We ran LDA on tetragonal ordered Mg1.5Zn1.5Y2Mn [I4/mmm, tetragonal] (remark: doubtful: it includes the strain energy of another functional's geometry) and found that its Mg3Y2Mn–Zn3Y2Mn mixing energy (P4/mmm endmembers as reference) is 30.44 meV atom⁻¹.